{"formula": "gaseous HNCO", "case": "name: isocyanic acid", "xc": "G0W0@ωB97X-D3(BJ)//ωB97X-D3(BJ)", "remark": "not checked against measurements", "negative of the energy of occupied level 5 relative to vacuum, counted from the highest, degenerate levels grouped [eV]": 20.5, "negative of the energy of occupied level 6 relative to vacuum, counted from the highest, degenerate levels grouped [eV]": 29.8, "negative of the energy of occupied level 7 relative to vacuum, counted from the highest, degenerate levels grouped [eV]": 34.5}